DFT results

Task: estimate the PET-MAD-S 1.6 (machine-learned potential) result for the (001) surface plane of B1 ZrC (d<sub>slab</sub> = 9.4 Å).
Answer: surface energy 1.8 J m-2
When ZrC (Fm-3m) is measured, the mean surface energy is 0.9 J/m².

Task: estimate the PBE result for Mo substituting for Ta (Mo<sub>Ta</sub>) in ferroelectric LiTaO<sub>3</sub> (No. 161) (1/8 substitution) (remark: doubtful).
Answer: maximum atom-resolved spin moment 0.727 Bohr magnetons

Q: What does LDA give for Sb substituting for Zr in ZrO2 (P42/nmc) (1 in 8) (remark: doubtful)?
A: The calculated largest spacing between adjacent energy levels near the Fermi level is 1.881 eV.
Measurements on undoped ZrO2 (tetragonal, P42/nmc) find a band gap of 5.8 eV.

Q: What does PBEsol+D3(BJ) give for a sheet of In2Ga4Se3S3 (remark: doubtful)?
A: The ionization potential (IP) is 6.0 eV.

Q: What does PBE+D3(BJ) give for a sheet of TiSnSSe3 (Pm) (3 layers)?
A: The density of states N(E) averaged over approximately E<sub>F</sub> ± 0.2 eV is 0.224 states/eV per atom.

Task: estimate the r²SCAN result for the (010) surface plane of Be<sub>2</sub>CdZnTe<sub>3</sub>Se (No. 8) (d<sub>slab</sub> = 10.3 Å).
Answer: ionization potential (IP) 5.7 eV

Q: What does r²SCAN give for LuNbO<sub>4</sub> (lutetium niobium oxide) (No. 13)?
A: The a-axis lattice constant is 5.058 Å, the b-axis length is 5.361 Å and the cell parameter along the c axis is 5.257 Å.

Q: What does PET-OMAD-S (machine-learned potential) give for ScAlN<sub>2</sub> (scandium aluminum nitride) (No. 123)?
A: The average volume per atom is 10 Å³ per atom.

Q: What does PBE+D3(BJ) give for a two-dimensional (2D) nanosheet of PbO (lead oxide) (No. 31) (1L nanosheet)?
A: The average nearest-neighbor distance ⟨d<sub>NN</sub>⟩ is 2.242 Å, the thickness d from the bottommost to the topmost atom is 2.767 Å, the a-axis lattice constant is 3.538 Å and the b-axis length is 3.614 Å.

Q: What does PBEsol+D3(BJ) give for a neutral Na vacancy (V<sub>Na</sub>) in antiperovskite Na<sub>3</sub>OCl (35-atom host supercell)?
A: The calculated largest spacing between adjacent energy levels near the Fermi level is 2.218 eV and the calculated ε(lowest unoccupied) − ε(highest occupied) is 0.023 eV.

Task: estimate the SevenNet-0 (machine-learned potential) result for intermetallic BaGa<sub>3</sub>Sn<sub>2</sub> (No. 164).
Answer: heat of formation -0.3 eV atom⁻¹

Q: What does PW91 give for the (100) surface plane of MnP-type PdSi (No. 62) (d<sub>slab</sub> = 5.6 Å)?
A: The work function φ is 4.9 eV.

Task: estimate the PBE+SOC result for the (0001) surface plane of rhombohedral Sb (d<sub>slab</sub> = 11.0 Å) (remark: doubtful).
Answer: density of states N(E) averaged over approximately E<sub>F</sub> ± 0.2 eV 0.081 states/eV per atom

Task: estimate the PET-OMat-S+D3(BJ) (machine-learned potential) result for a neutral N vacancy (next to 3 Sc and 3 Y) in YScAlN3 (P3m1) (24-atom cell, from the pure elements).
Answer: defect formation enthalpy ΔH<sub>f</sub> 4.3 eV

Q: What does SevenNet-0 (machine-learned potential) give for the (100) surface plane of BaSrZr<sub>2</sub>O<sub>6</sub> (barium strontium zirconium oxide) (No. 121) (d<sub>slab</sub> = 8.7 Å)?
A: The surface energy is 1.0 J m-2.

Task: estimate the PBE+D3(BJ) result for the (100) surface plane of SrCdSbF (No. 129) (d<sub>slab</sub> = 8.9 Å).
Answer: E<sub>vac</sub> − E<sub>CBM</sub> 2.5 eV